| Formula | Symmetry | System | Method | Remark | Result |
|---|---|---|---|---|---|
| BaSrPb4Te6 | C2/m | -3.6% uniaxial strain along [010] | PET-OMAD-S (machine-learned potential) | - | strain energy per atom 4.804 meV atom⁻¹; uniaxial stress (tension positive) -1.167 GPa |
| monoclinic Ga2O3 | - | -2% uniaxial strain along [010] | WC | - | strain energy per atom 3.513 meV atom⁻¹; uniaxial stress (tension positive) -5.355 GPa |
| Sn6STe5 | P-3m1 | -3% biaxial strain in the (10-10) plane | PBEsol | - | strain energy per atom 12.15 meV atom⁻¹; ⟨σ∥⟩ (tension positive) -2.069 GPa |
| wurtzite InAs | P6_3mc | -1% uniaxial strain along [11-20] | PBEsol | - | strain energy per atom 0.702 meV atom⁻¹; uniaxial stress (tension positive) -0.704 GPa |
| TiSiO4 | Cmmm | +1.5% shear strain between [010] and [001] | PET-MAD-S 1.6 (machine-learned potential) | - | strain energy per atom 0.826 meV atom⁻¹; shear component of the stress tensor 1.955 GPa |
| Ga2Se2Te | I41md | -2% uniaxial strain along [001] | PET-OMAD-S (machine-learned potential) | - | strain energy per atom 1.022 meV atom⁻¹; uniaxial stress (tension positive) -0.590 GPa |
| Cd5ZnSeS3Te2 | Cm | -3% biaxial strain in the (010) plane, other dimensions held | PET-OMAD-S (machine-learned potential) | - | strain energy per atom 19.16 meV atom⁻¹; ⟨σ∥⟩ (tension positive) -3.971 GPa |
| WCo3Al2 | P4/mmm | +1.5% biaxial strain in the (001) plane | EAM (force field) | doubtful: it relaxed to a cell whose proportions differ from the given one's by over 8% | strain energy per atom 0.962 meV atom⁻¹; ⟨σ∥⟩ (tension positive) 0.746 GPa |
| YLuO3 | Pnma | +4.5% biaxial strain in the (001) plane | r2SCAN | - | strain energy per atom 45.08 meV atom⁻¹; ⟨σ∥⟩ (tension positive) 11.18 GPa |
| Ba3In2O6 | I4/mmm | +2% biaxial strain in the (110) plane | r2SCAN | - | strain energy per atom 8.347 meV atom⁻¹; ⟨σ∥⟩ (tension positive) 3.731 GPa |
| Sr2Ca2Ru4SiGe3 | I4mm | +1.6% biaxial strain in the (001) plane | MACE-MPA-0 (machine-learned potential) | - | strain energy per atom 5.122 meV atom⁻¹; ⟨σ∥⟩ (tension positive) 2.328 GPa |
| Na3Li3TePo2 | Imm2 | +2.25% uniaxial strain along [001] | PBEsol+D3(BJ) | - | strain energy per atom 1.227 meV atom⁻¹; uniaxial stress (tension positive) 0.633 GPa |
| SnGe3 | R3m | +0.5% biaxial strain in the (0001) plane | SevenNet-l3i5 (machine-learned potential) | - | strain energy per atom 0.324 meV atom⁻¹; ⟨σ∥⟩ (tension positive) 0.395 GPa |
| tetra-auricupride (AuCu) | - | -2% uniaxial strain along [100] | PET-OMAD-S (machine-learned potential) | - | strain energy per atom 1.660 meV atom⁻¹; uniaxial stress (tension positive) -1.933 GPa |
| BeZn3S2Se2 | Cmm2 | +1% biaxial strain in the (001) plane, other dimensions held | r2SCAN | - | strain energy per atom 2.014 meV atom⁻¹; ⟨σ∥⟩ (tension positive) 1.602 GPa |
| monoclinic Ag2CO3 | - | +1.5% biaxial strain in the (010) plane, other dimensions held | r2SCAN | - | strain energy per atom 2.480 meV atom⁻¹; ⟨σ∥⟩ (tension positive) 2.012 GPa |
| NaLiSrSiO4 | I-4 | -3% biaxial strain in the (001) plane, other dimensions held | r2SCAN | - | strain energy per atom 17.22 meV atom⁻¹; ⟨σ∥⟩ (tension positive) -8.374 GPa |
| Hf4PtPd | P4/mmm | +2.4% uniaxial strain along [001] | HSE06 | doubtful | strain energy per atom 3.111 meV atom⁻¹ |
| B4 MgSe | - | -1% biaxial strain in the (0001) plane | PET-MAD-S 1.6 (machine-learned potential) | - | strain energy per atom 1.228 meV atom⁻¹; ⟨σ∥⟩ (tension positive) -0.767 GPa |
| Mo2STe3 | P-3m1 | -3% biaxial strain in the (0001) plane | LDA | - | strain energy per atom 26.12 meV atom⁻¹; ⟨σ∥⟩ (tension positive) -6.582 GPa |
| zinc-blende ZnS | - | +1% uniaxial strain along [110] | LDA | - | strain energy per atom 0.487 meV atom⁻¹; uniaxial stress (tension positive) 1.034 GPa |
| SnGe3SeTe3 | Pm | -1% biaxial strain in the (001) plane | r2SCAN+rVV10+SOC | - | strain energy per atom 1.366 meV atom⁻¹; ⟨σ∥⟩ (tension positive) -0.789 GPa |
| ThTeF2 | Pmmn | -2.4% uniaxial strain along [001], other dimensions held | PET-OMat-S (machine-learned potential) | - | strain energy per atom 4.333 meV atom⁻¹; uniaxial stress (tension positive) -2.997 GPa |
| Co4Ga3Ge | P4/mmm | +1% uniaxial strain along [110], other dimensions held | HSE06 | doubtful | strain energy per atom 0.999 meV atom⁻¹; uniaxial stress (tension positive) 2.302 GPa |
| InGaBP3 | P3m1 | -3% uniaxial strain along [0001], other dimensions held | AM05 | - | strain energy per atom 11.88 meV atom⁻¹; uniaxial stress (tension positive) -6.829 GPa |
| NaAgCdGeSe4 | I-4 | +1% uniaxial strain along [100] | PBEsol | - | strain energy per atom 0.194 meV atom⁻¹; uniaxial stress (tension positive) 0.235 GPa |
| Cd3HgSb4As4 | R3m | +1.5% biaxial strain in the (0001) plane | PBEsol | doubtful | strain energy per atom 2.998 meV atom⁻¹ |
| Sc4La3BiO12 | P1 | -1% biaxial strain in the (001) plane | PET-MAD-S 1.6 (machine-learned potential) | - | strain energy per atom 1.807 meV atom⁻¹; ⟨σ∥⟩ (tension positive) -2.309 GPa |
| ScInAl2N4 | R3m | +1.5% biaxial strain in the (0001) plane | LDA | - | strain energy per atom 7.174 meV atom⁻¹; ⟨σ∥⟩ (tension positive) 7.894 GPa |
| BaSrTe2 | R-3m | +3% uniaxial strain along [11-20] | PBEsol | - | strain energy per atom 4.186 meV atom⁻¹; uniaxial stress (tension positive) 1.159 GPa |
| chalcopyrite-type ZnSnSb2 | - | +1.5% biaxial strain in the (110) plane, other dimensions held | GAM | - | strain energy per atom 3.427 meV atom⁻¹; ⟨σ∥⟩ (tension positive) 1.125 GPa |
| SiSn | P3m1 | +2.4% biaxial strain in the (10-10) plane | GFN1-xTB (tight binding) | - | strain energy per atom 8.747 meV atom⁻¹; ⟨σ∥⟩ (tension positive) 2.228 GPa |